Calculated properties

the reaction RhCl* + H* → Rh* + HCl* on Rh(100) by r2SCAN+rVV10//rev-vdW-DF2 (remark: the same calculation in rev-vdW-DF2 missed its lab check; freeing the products takes more than this barrier; no saddle, and the path may rise further; a reactant or product has no intact minimum) → energy of the proposed path's top above the separately adsorbed reactants 1.65 eV